formula; symmetry; functional; formation energy [eV per atom]
rhombohedral BiAlO₃; #161; r2SCAN+rVV10; -2.34
Ga1 H6 Li1 Mg1; #2; r2SCAN; -0.16
Cs1 Lu1 Mg1 Te3; #63; PBE; -1.20
Cr1 F6 Li1 Mn1; #163; r2SCAN+U; -3.08